Simulation summary

HSE06-D3(BJ)//r2SCAN+rVV10 with a ωB97M-V cluster correction predicts that the etch step (*N)2(*NH)HfF + H2O(g) → (*N)2HfF(OH)···*NH2 (H2O adding across the Hf-N back bond (to *NH); Hf in place of the reacting Si atom; the site also has a dative bond to *NH) on β-Si3N4(0001) with NH2 and NH coverages of 6.0 and 6.0 nm⁻² (1.50 nm² cell) (remark: not checked against measurements) has an adsorption energy before reaction (negative if bound) of -0.74 eV and a reaction energy (from the separated reactants to the product) of -1.05 eV.
rev-vdW-DF2//r2SCAN+rVV10 predicts that the reaction SiCl2(g) + H* → SiHCl2* (insertion in a surface bond) at a surface Si atom on H-terminated Si(001)-(2×1) under −1.5% biaxial strain (2.29 nm² cell) (remark: not checked against measurements) has an adsorption energy before reaction (negative if bound) of -0.51 eV and a reaction energy (from the separated reactants to the product) of -1.72 eV.
RPBE//r2SCAN+rVV10 predicts that the etch step (*O)2(*S)SiF + H(g) → (*O)(*S)SiF• + *OH (H• breaking the Si-O back bond, from the O side; S in place of one of the site's O neighbours) on hydroxylated α-cristobalite SiO2(101) with 4.9 single silanols per nm² (1.63 nm² cell) (remark: not checked against measurements) has an adsorption energy before reaction (negative if bound) of 0.08 eV, a reaction energy (from the separated reactants to the product) of 0.83 eV and a reaction energy (from the separated reactants to the product, at the best site found) of 0.44 eV.
r2SCAN+rVV10 gives the reaction O-H* + ZrCl4 → O-ZrCl3* + HCl (first ligand exchange) on Ge(100)-(2×1) with one OH and one H per dimer, all OH on the same side of the dimer row (1.28 nm² cell) (remark: not checked against measurements) an adsorption energy before reaction (negative if bound) of -1.63 eV, a reaction energy (from the separated reactants to the separated products) of -0.69 eV, a reaction energy (from the separated reactants to the adsorbed products, before desorption) of -0.85 eV and a desorption energy of the gaseous product of 0.16 eV.
HSE06-D3(BJ)//r2SCAN+rVV10 with a ωB97M-V cluster correction gives the etch step (*Ge)(*GeH)(*Si)Si(OH) + HBr(g) → (*Ge)(*GeH)(*Si)SiBr + H2O(g) (HBr replacing OH) on (100)-oriented Si0.5Ge0.5 with every surface dimer passivated as Si–OH and Ge–H, on alternate sides of the dimer row (at the Si that starts bonded to O at 1.66, Si at 2.36, Ge at 2.40 and Ge at 2.47 Å, whose 1.66 Å bond breaks, 1.22 nm² cell) (remark: not checked against measurements; one random arrangement of the alloy) an adsorption energy before reaction (negative if bound) of -0.41 eV, a reaction energy (from the separated reactants to the separated products) of -0.35 eV, a reaction energy (from the separated reactants to the adsorbed products, before desorption) of -0.73 eV and a desorption energy of the gaseous product of 0.38 eV.
RPBE//r2SCAN+rVV10 predicts that the reaction Ge2H6(g) → GeH3* + GeH3* (dissociative adsorption) at the two atoms of one dimer (bare Si and bare Si) on Si(001)-(2×1) with H on the surrounding sites and one C atom in the nearest non-bonded equivalent top-layer site (2.36 nm² cell) (remark: not checked against measurements) has an adsorption energy before reaction (negative if bound) of 0.06 eV and a reaction energy (from the separated reactants to the product, at the best site found) of -1.88 eV.
RPBE//r2SCAN+rVV10 predicts that the reaction OH* + CF3COOH → O2CCF3* + H2O (surface group's replacement) on hydroxylated monoclinic HfO2(-111), with 2.3 terminal OH and 2.3 bridging OH per nm² (1.31 nm² cell) (remark: not checked against measurements; a more strongly bound state lies off this path) has an adsorption energy before reaction (negative if bound) of 0.15 eV.
RPBE//r2SCAN+rVV10 gives the ligand transfer F* + HCl → Cl* + HF, which hands Cl to a top In atom (originally bonded to 3 O and 3 F) on F-covered bixbyite In2O3(111) with 3.4 F atoms per nm² (1.78 nm² cell) (remark: not checked against measurements) an adsorption energy before reaction (negative if bound) of 0.10 eV, a reaction energy (from the separated reactants to the separated products) of -0.18 eV, a reaction energy (from the separated reactants to the adsorbed products, before desorption) of -0.70 eV and a desorption energy of the gaseous product of 0.52 eV.